Computed values

Within PET-OMat-S (machine-learned potential), HfAu4 in I4/m is found to have a mean atomic volume of 18.1 Å³/atom.

Within HSE06, Sc3GaP4 in Pm (remark: doubtful: it includes the strain energy of another functional's geometry) is found to have a ΔE$_f$ of -1.07 eV per atom.

Within rVV10, W$_3$HfS$_6$Te$_2$ in #156 is found to have a ΔE$_f$ of -0.74 eV per atom.

Within PBEsol, HfBaSb$_2$O$_8$ in #12 is found to have an arithmetic mean of the Voigt and Reuss shear moduli of 24.65 GPa, a Hill-averaged Young's modulus of 60.71 GPa, a polycrystalline Poisson's ratio ν (Hill average) of 0.232, a longitudinal sound speed in the polycrystalline material of 3.545 km s⁻¹ and a polycrystalline shear wave velocity of 2.095 km s⁻¹.

Within BLYP, GaIr$_2$Mg in #123 is found to have a calculated energy gap of 0.00 eV.

Within r2SCAN, Ti5Mo3 in Cmmm is found to have an electron-phonon interaction constant lambda of 0.983 and an electron MFP at room temperature of 2.007 nm.

SbAsO4 in I41md was studied in r2SCAN, where its calculated energy gap equals 1.43 eV.

ordered PbCdS$_{0.5}$Se$_{1.5}$ in #160 was studied in r2SCAN, where its mean atomic volume equals 25.3 Å³/atom.